Simulation summary

GeInLu2 [Amm2, orthorhombic] by HSE06 => calculated band gap 0.00 eV